GAM gives a neutral S vacancy (site 1 of 3) in Zn6S3Se2Te (Cm) (36-atom cell, from the pure elements) (remark: doubtful: it includes the strain energy of another functional's geometry) a defect formation enthalpy ΔHf of 3.03 eV. DFT-r2SCAN predicts that neutral Ca_Rh (site 4 of 4) in monoclinic Ca3Rh8In (Cm, #8) (relative to the pure elements, supercell of 36 atoms) has a defect formation enthalpy ΔHf of 1.04 eV. DFT-r2SCAN predicts that neutral V_Cl (site 2 of 3) in monoclinic SnCl2 (C2/m, #12) (Cl-rich case, periodic cell with 27 atoms) (remark: doubtful: it includes the strain energy of another functional's geometry) has a defect formation enthalpy ΔHf of 2.80 eV. DFT-HSE06 predicts that a neutral As vacancy (site 3 of 5) in In2Ga5P2As5 (Imm2) (28-atom cell, from the pure elements) (remark: doubtful: it includes the strain energy of another functional's geometry) has a defect formation enthalpy ΔHf of 3.09 eV. SevenNet-l3i5 (machine-learned potential) gives neutral P_i in rhombohedral In8PAs3Sb4 (R3m, #160) (relative to the pure elements, supercell of 48 atoms) a defect formation enthalpy ΔHf of 1.24 eV. DFT (LDA) predicts that neutral Xe_i in monoclinic RbBeI3 (C2/m, #12) (relative to the pure elements, supercell of 30 atoms) (remark: doubtful: it includes the strain energy of another functional's geometry) has a defect formation enthalpy ΔHf of 0.20 eV. r²SCAN+rVV10 gives neutral V_S (4-fold site) in monoclinic Pb4S3Te (Cm, #8) (relative to the pure elements, supercell of 32 atoms) a defect formation enthalpy ΔHf of 2.54 eV. DFT (LDA) gives neutral V_In in cubic InNiGe (F-43m, #216) (relative to the pure elements, supercell of 24 atoms) (remark: doubtful: it includes the strain energy of another functional's geometry) a defect formation enthalpy ΔHf of 2.21 eV.